Simulation summary

| formula | symmetry | case | functional | remark | result |
|---|---|---|---|---|---|
| Ti₆BSi₂ | P6̄2m | - | LDA | - | density of states within about 0.4 eV of the Fermi level 0.733 states/eV per atom |
| Co₄HfZrSi₄ | Cmmm | Ge substituting for Si (site 1 of 2), with 25% germanium | PBE | - | density of states within about 0.4 eV of the Fermi level 0.618 states/eV per atom |
| TiNbRu₂ | P4/mmm | - | PBEsol | - | density of states within about 0.4 eV of the Fermi level 0.818 states/eV per atom |
| Li₂RhPtGa₄ | R3̄m | (0001) biaxial strain ε = +2% (a {111} plane of the underlying cubic structure) | r2SCAN | - | density of states within about 0.4 eV of the Fermi level 0.318 states/eV per atom |
| BaSr₄Al₉ | R3̄m | - | PBE | - | density of states within about 0.4 eV of the Fermi level 0.487 states/eV per atom; energy of mixing from Sr5Al9 and Ba5Al9 in the R-3m structure -8.644 meV/atom |
| TiCrC2 | R-3m | - | PBE | doubtful: the average over energy may be far from the value at the Fermi level itself, and can even change the other way | density of states within about 0.4 eV of the Fermi level 0.564 states/eV per atom |
| TaMoS₂Se₂ | P3m1 | Bi substituting for Se (next to 3 Mo), 1/8 substitution | optB88-vdW | - | density of states within about 0.4 eV of the Fermi level 0.521 states/eV per atom |
| AgHg₃Li₁₂ | Pm3̄m | - | PBE | - | density of states within about 0.4 eV of the Fermi level 0.427 states/eV per atom |
| (112̄0)-oriented MnSb surface | P6₃/mmc | 8.0 Å thick | PBEsol | - | density of states within about 0.4 eV of the Fermi level 0.779 states/eV per atom; spin polarisation near the Fermi level -22.56 %; largest spin moment on one atom 3.399 μB |
| Ti₂CN | R3̄m | neutral H in an interstitial position, supercell of 28 atoms | LDA | - | density of states within about 0.4 eV of the Fermi level 0.310 states/eV per atom |
| NiCuZn₂ | Pmmm | Co substituting for Cu, 25% Co doping, -2.4% biaxial strain in the (010) plane ({001} in the parent tetragonal cell) | r2SCAN | doubtful: the average over energy may be far from the value at the Fermi level itself, and can even change the other way | density of states within about 0.4 eV of the Fermi level 0.383 states/eV per atom |
| GeSi₃C₃Sn | P3m1 | - | r²SCAN+D3(BJ) | - | density of states within about 0.4 eV of the Fermi level 0.133 states/eV per atom |
| MoNiCuAl | Pmmm | Ga substituting for Al, with 12.5% gallium | PW91 | - | density of states within about 0.4 eV of the Fermi level 0.955 states/eV per atom |
| Pt₄SSe₇ | Pm | - | PBE+D3(BJ) | - | density of states within about 0.4 eV of the Fermi level 0.240 states/eV per atom |
| CoAl | P6₃/mmc | - | PBE | - | density of states within about 0.4 eV of the Fermi level 0.855 states/eV per atom; spin polarisation near the Fermi level -26.65 %; largest spin moment on one atom 0.603 μB |
| LiPtGa₂ | Fm3̄m | Sn substituting for Ga, 1/16 substitution | SCAN | - | density of states within about 0.4 eV of the Fermi level 0.218 states/eV per atom |
| HfZrS₂Te₂ | P3m1 | - | optB88-vdW | - | density of states within about 0.4 eV of the Fermi level 0.190 states/eV per atom |
| Mg₁₀InAs | Amm2 | - | PBEsol | - | density of states within about 0.4 eV of the Fermi level 0.395 states/eV per atom |
| Ti₂HgSn | Pmmm | Bi substituting for Sn, with 25% bismuth | PBEsol | - | density of states within about 0.4 eV of the Fermi level 0.818 states/eV per atom |
| CoWP | Pnma | - | PBEsol | - | density of states within about 0.4 eV of the Fermi level 0.617 states/eV per atom |
| Al₃InSb₃N | R3m | - | MS2 | - | density of states within about 0.4 eV of the Fermi level 0.290 states/eV per atom |
| pyrite-type PtSb2 | Pa-3 | - | vdW-DF-cx | - | density of states within about 0.4 eV of the Fermi level 0.186 states/eV per atom |
| MgIn₅ | P6̄2m | - | r2SCAN | - | density of states within about 0.4 eV of the Fermi level 0.451 states/eV per atom |
| YFeCoB2 | I-4m2 | - | r2SCAN | - | density of states within about 0.4 eV of the Fermi level 0.456 states/eV per atom |